According to DFT (r2SCAN), GaLaPd2Si (P4/nmm) has a shear modulus of 35 GPa and an E-modulus of 95 GPa.
At the r2SCAN+U level, Li2Mn5O16Si5 (P1) shows a shear modulus of 24 GPa and an E-modulus of 63 GPa.